DFT results

substitutional N on an O site near the amorphous HfO2/amorphous InGaZn4O7 interface (2.9 Å into the amorphous InGaZn4O7 from interface 2, at a site bonded to 1 Ga + 3 Zn) was studied in HISS (remark: one site in one model; includes a wider rearrangement of the stack; not converged with the cell's size; its depth differs with its charge; the same calculation in HSE06 missed its lab check), where its effective correlation energy U (charge +4) equals 1.21 eV, its effective correlation energy U (charge +3) equals 0.58 eV, its effective correlation energy U (charge +2) equals -0.41 eV, its effective correlation energy U (charge +1) equals -0.03 eV and its effective correlation energy U (charge 0) equals -0.39 eV.